First-principles data

DD-PBE0 on HSE06 geometries run on InGaZnO4 [P2/m], N on O's site, Ga and Zn ordered in rows, charge +1, spin 1, on the O site with 2 Ga and 2 Zn at a mean 1.99 Å, about Cs symmetry, nucleus: Ga with 4 O at 1.84 to 1.88 Å, 2.67 Å from the atom with the most spin (remark: this charge is never the stable one; the isotropic part lacks core polarization) finished: A_iso(⁶⁹Ga) = -28.8 MHz, dipolar hyperfine coupling T(⁶⁹Ga) (A∥ = A_iso + 2T) = 0.63 MHz